First-principles data

| Crystal | System | Functional | Remark | Result |
|---|---|---|---|---|
| the first intermediate in the aqueous cleavage of the Si-O bond of Si(OH)2F-OSiH3 (a cluster model of SiO2) by NH3 | 3 further explicit waters, etchant at 1 mol/L, associative path; at this point: adduct | B3LYP-D4/C-PCM | - | Si-O distance (bond to the leaving group) 1.663 Å; Si-N distance (new bond) 1.959 Å; angle between the new bond and the bond to the leaving group 88 degrees |
| gaseous CBr2 | name: dibromomethylene | ωB97X-D3(BJ) | - | C-Br distance (center to ligand) 1.867 Å; Br-C-Br angle 110 degrees |
| MoO₂(NH)Cl(ads) on β-Mo₂N(001) (Mo/N-term.) | - | rev-vdW-DF2 | the program warned about an electronic state | shortest bond from adsorbate Mo to surface Mo 2.71 Å; shortest bond from adsorbate Cl to surface Mo 2.46 Å; shortest bond from adsorbate N to surface Mo 1.96 Å; shortest bond from adsorbate O to surface Mo 1.92 Å; Mo-Cl bond length within the adsorbate 2.59 Å; Mo-N bond length within the adsorbate 1.98 Å |
| bare NiSi(010), in the setting Pnma, whose b is the shortest axis | Cl atom (bonded to Zr, and to Ni of the surface) of intact adsorbed ZrCl4, coverage 0.89 per nm² | PBEsol ΔSCF on r2SCAN+rVV10 geometries | not checked against measurements; the thin slab distorts; the surface is metastable, as it has a lower form; a bond of the surface opens | core-level Cl 2p3/2 binding-energy shift (relative to Cl bonded to Zr in gaseous ZrCl4, after adding the adsorbate-free surface's work function) -2.65 eV |
| O vacancy holding two H in amorphous In-Ga-Zn oxide (In:Ga:Zn = 5:1:3) | average over sites, Fermi energy at the conduction band bottom, with respect to ½O₂ and ½H₂ | HISS | a learned potential made the glass; not checked against measurements | formation energy (charge +2) 2.66 eV; formation energy (charge 0) 3.79 eV |
| bare CoSi₂(111) slab whose topmost trilayer is Si–Co–Si | N atom (bonded to 2 C and Zr) of intact adsorbed Zr(NEtMe)4, 0.91 nm⁻² coverage | r2SCAN ΔSCF on r2SCAN+rVV10 geometries | not checked against measurements | initial-state part of the N 1s shift (relative to N bonded to 2 C and Zr in gaseous Zr(NEtMe)4, after adding the adsorbate-free surface's work function) 2.15 eV |
| amorphous multicomponent oxide with In, Ga and Zn cations in a mole ratio of 1:4:1 | In atom (neighbours O at 2.08, 2.13, 2.15, 2.21, 2.21 and 2.25 Å; nearest metal Ga at 2.82 Å), sample 2, generated by quenching, no defect introduced | HSE06 ΔSCF on r2SCAN geometries | not checked against measurements; a learned potential made the glass | core-level In 3d binding-energy shift (relative to its element's mean in the defect-free film) -0.28 eV |
| Cp adsorbed on Ru(0001) | - | r2SCAN+rVV10//rev-vdW-DF2 | the same calculation in rev-vdW-DF2 missed its lab check | formation energy (against CH4(g) and H2(g)) 4.04 eV |
| CH₂NC(CH₃)NC(a) → CHNC(CH₃)NC(a) + H(a) on the Ir(111) facet | - | harmonic transition-state theory on r2SCAN+rVV10//rev-vdW-DF2 | the same calculation in rev-vdW-DF2 missed its lab check on barriers | log10 of the forward rate constant in s⁻¹ (200 °C) 9.8; log10 of the forward rate constant in s⁻¹ (300 °C) 10.4; log10 of the forward rate constant in s⁻¹ (400 °C) 10.8; log10 of the backward rate constant in s⁻¹ (300 °C, per site at unit coverages) 7.3 |
| gaseous MoF2(NH2) | name: amidodifluoromolybdenum | ωB97M-V//ωB97X-D3(BJ) | not checked against measurements; a ground state's spin is unsure | adiabatic electron affinity 0.76 eV; anion vertical detachment energy 0.78 eV |
| HfO₂ in the tetragonal P42/nmc phase with 12.5% gadolinium and 12.5% tantalum substitution on the cation sublattice | fully relaxed, single Hf₂₄Gd₄Ta₄O₆₄ SQS | r2SCAN+rVV10 | - | mean Bader charge of Gd 2.23 e; mean Bader charge of Hf 2.74 e; mean Bader charge of Ta 3.00 e; mean Bader charge of O -1.35 e |
| one Pd atom on free-standing graphene with a divacancy whose 4 rim atoms are alternately substituted by N and O | - | RPBE on r2SCAN+rVV10 geometries | the same calculation in r2SCAN+rVV10 missed its lab check | binding energy (at its deepest site, against the free atom, positive if bound) 0.28 eV; energy relative to an adatom on the pristine sheet (at its deepest site) 0.38 eV |
| GaN(0001)–Al₂O₃ interface structure | Al atom (bonded to 5 O at 1.76 to 2.20 Å; 3.9 Å into the amorphous Al2O3 from the interface at the N face (000-1) of GaN) in a stack | HSE06 hybrid DFT | one small model of the interface; the glass has partly ordered | intrinsic-atomic-orbital (IAO) charge of Al (ground state) 1.32 e |
| Rh(acac)2 adsorbate on the (111) face of Rh bearing an adlayer of 15.9 silicon atoms per square nanometer | 1.57 nm² cell, acac: acetylacetonate | rev-vdW-DF2 | this method missed its lab check on clean surfaces | formation energy (against Rh(s), CH4(g), H2O(g) and H2(g)) 8.20 eV |
| the gas-phase dissociative electron attachment e⁻ + WSF2 → WF2 + S⁻ | - | B2GP-PLYP-D3(BJ)//ωB97X-D3(BJ) | not checked against measurements; a ground state's spin is unsure | thermochemical threshold energy at 0 K 3.48 eV |
| reaction MoH2Cp2* → MoH2(cyclo[CCHCHCHCH])(Cp)* + H* on Mo(110) precovered with 1.7 (Cp) per nm² | slab area 1.75 × 10⁻¹⁴ cm² per cell | harmonic transition-state theory on rev-vdW-DF2 | this method missed its lab check on clean surfaces' barriers; may be too fast, as any rise to the separated fragments isn't counted | log10 of the forward rate constant in s⁻¹ (200 °C) 4.2; log10 of the forward rate constant in s⁻¹ (300 °C) 5.8; log10 of the forward rate constant in s⁻¹ (400 °C) 6.9; log10 of the reaction probability per collision from the gas (300 °C, if the layer doesn't block it) 0.0 |
| Ta(N(CH₃)₂)5 on Si-terminated TaSi₂(101̄2) | - | r2SCAN+rVV10//rev-vdW-DF2 | the same calculation in rev-vdW-DF2 missed its lab check on binding energies | harmonic free energy of adsorption at 10 Pa (200 °C) 0.43 eV; harmonic free energy of adsorption at 10 Pa (300 °C) 0.72 eV; harmonic free energy of adsorption at 10 Pa (400 °C) 1.01 eV |
| reaction CH3C* → CH3* + C* on Si-terminated TiSi(210) (axes b < c < a) | - | rev-vdW-DF2 | not checked against measurements; the surface itself rearranges | reaction energy (each species adsorbed separately) 0.90 eV |
| a free-standing (001) film of 2 cation layers cut from polar orthorhombic (Pca21) HfO2 | polar axis c, bare, faces named by its polarization as cut | r2SCAN+rVV10 | not checked against measurements; the film left that phase as it relaxed, and what it became depends on the search | effective coordination number in cation layer 1 (counted from the polarization's positive face) 4.8; effective coordination number in cation layer 2 (counted from the polarization's positive face) 4.8 |
| AsEt3 adsorbed on bare Cu(111) | molecular adsorbate, areal density 0.67 nm⁻² | rev-vdW-DF2 | - | shortest bond from adsorbate As to surface Cu 2.40 Å |
| amorphous Si3N4 with 4.3 NH2 and 4.3 NH per nm² | Cl atom (bonded to Al; one of 3 alike) of intact adsorbed AlCl3, coverage 0.86 per nm² | r2SCAN ΔSCF on r2SCAN+rVV10 geometries | its lab check passed, but had no case like this; one small patch, and a learned potential made the glass; the surface is metastable, as it has a lower form | core-level Cl 2p3/2 binding energy (from the vacuum level of the adsorbate-free surface, calibrated to one measured line) 203.01 eV |
| amorphous SiO₂ surface with an OH density of 4.1 nm⁻² | reaction O-H* + SiH3(NMe2) → O-SiH3* + HNMe2 (first ligand exchange), slab model with a 1.45 nm² lateral cell | RPBE//r2SCAN+rVV10 | r2SCAN+rVV10 missed its lab check on barriers; a lower path may exist; one patch of a glass that a learned potential made | activation barrier (from the adsorbed state) 0.30 eV; transition-state energy (relative to the separated reactants) 0.09 eV; reverse barrier (from the adsorbed products) 0.50 eV; overall barrier (largest rise from any state to a later one, desorption included) 0.34 eV |
| gas-phase electron-impact dissociative ionization CoBr(CO)₃ + e⁻ → Br⁺ + Co(CO)₃ + 2e⁻ | - | PBE0-D3(BJ)//ωB97X-D3(BJ) | not checked against measurements; a ground state's spin is unsure | thermochemical threshold energy at 0 K 14.72 eV |
| C-type yttrium sesquioxide | Y-site Li, 8a site, CN = 6 (O), d_avg = 2.28 Å | r2SCAN meta-GGA | this charge state isn't settled | Bader charge of the Li atom (defect charge +2) 0.89 e; Bader charge of the Li atom (defect charge +1) 0.90 e; Bader charge of the Li atom (defect charge -2) 0.92 e |
| gallium mononitride | Ga-site Mn, charge 0, spin 2, about C3v symmetry, nucleus: Mn with 4 N at 1.91 to 2.01 Å, part of the defect and with the most spin | HSE06 hybrid DFT | transition-metal guests' couplings missed their lab check; the orbital term is left out, and may be large | isotropic ⁵⁵Mn hyperfine coupling a -100 MHz; axial ⁵⁵Mn hyperfine coupling b (A∥ = a + 2b) -31.0 MHz |
| an intermediate of the gas-phase oxidative addition Rh(CH2CHCH2)(CO)2 + H2 → RhH2(CH2CHCH2)(CO)2 | singlet, with both the old and the new bonds | ωB97X-D3(BJ) | - | entropy at 298 K and 1 bar relative to the separated reactants -109.3 J/(mol K); total Hirshfeld charge on the first reactant's atoms 0.01 e |
| polar orthorhombic (Pca21) Hf₀.₅Zr₀.₅O₂ with Sb on 18.8% of the cation sites and compensating vacancies on 4.69% of the O sites | cell relaxed to zero stress, single Hf₁₃Zr₁₃Sb₆O₆₁ SQS, all units switched together through Pbcm, oxygen penetrating the cation planes | r2SCAN meta-GGA | the same calculation in r2SCAN+rVV10 missed its lab check; real films switch at far lower fields | intrinsic coercive field from the path's steepest slope (forward) 16.4 MV/cm; intrinsic coercive field from the path's steepest slope (backward) 13.0 MV/cm |
| gas-phase dissociation As(SiMe3)Cl2 → As(SiMe3)Cl + Cl | - | PBE0-D3(BJ)//ωB97X-D3(BJ) | not checked against measurements | bond dissociation energy at 0 K 3.25 eV |
| H interstitial in amorphous Ga-Zn-O (Ga:Zn = 5:1) | charge state q = -1, hydroxyl with r(O–Ga) = 1.90, 2.01 Å and r(H···O) = 1.61 Å to the next O | r2SCAN meta-GGA | a learned potential made the glass; this method's wavenumbers just missed their lab check | harmonic O-H stretch wavenumber 2989 cm-1; O-H bond length 1.001 Å; Bader charge of H 0.63 e |
| GaN (wurtzite), Gd content 8.33% of cation sites | (0001)-oriented film at +1% biaxial strain, single Ga₄₄Gd₄N₄₈ special quasirandom structure | r2SCAN+rVV10 | not checked against measurements | static permittivity perpendicular to c (at fixed strain) 10.52; static permittivity along c (at fixed strain) 11.84 |
| Si(001)-(2×1):Cl surface, apart from the reacting sites | reaction Cl* + H* → HCl(g) (recombinative desorption) at the two atoms of one dimer (Si-Cl and Ge-H), slab model with a 2.36 nm² lateral cell | transition-state theory on rev-vdW-DF2//r2SCAN+rVV10 | r2SCAN+rVV10 missed its lab check on barriers; the products lie above the transition state | log10 of the rate constant of crossing the barrier in s⁻¹ (400 °C) -0.6; log10 of the rate constant of crossing the barrier in s⁻¹ (600 °C) 2.6; log10 of the rate constant of crossing the barrier in s⁻¹ (800 °C) 4.6; log10 of the rate constant of crossing the barrier in s⁻¹ (1000 °C) 6.0 |
| H/Ge(100)-(2×1) at one H per dimer atom | reaction Ge-H* + Ge2H6 → Ge-GeH2(GeH3)* + H2, 1.28 nm² of surface per supercell | r2SCAN+rVV10 | not checked against measurements | reaction energy (from the separated reactants to the adsorbed products) -0.63 eV; reaction energy (from the separated reactants to the separated products) -0.61 eV; desorption energy of the gaseous product 0.02 eV |